Calculated properties

Calculations on HfCp2Me2 adsorbed on amorphous SiO2 with 2.1 OSiMe3 and 2.1 OH per nm² (coverage 0.69 × 10¹⁴ cm⁻², molecular state) with RPBE-D3//r2SCAN+rVV10 (remark: not checked against measurements; one small patch, and a learned potential made the glass; the surface is metastable, as it has a lower form) yield an E$_{ad}$ (negative values indicate attraction to the surface) of -0.80 eV.